First-principles data

[rev-vdW-DF2] bare Al(111) surface, ordered monolayer of the carboxylic acid C3H6O2 (R-COOH → RCOO* + ½ H2, R = ethyl), 4.84 molecules per nm², 1 per cell (remark: this kind of calculation missed its lab check): monolayer thickness (from the uncoated surface's top atom to the molecules', not counting H) = 4.1 Å